Simulation summary

At the DD-RSH-CAM level, a Ti_In center in Al₃InP₄ (P4̄3m, no. 215) (alloy with ordered site occupancies) shows a distance from the Ti atom to its nearest neighbour, P (charge +1) of 2.38 Å, a displacement of the Ti atom from the lattice site (charge +1) of 0.02 Å, a distance from the Ti atom to its nearest neighbour, P (charge -1) of 2.50 Å and a displacement of the Ti atom from the lattice site (charge -1) of 0.00 Å.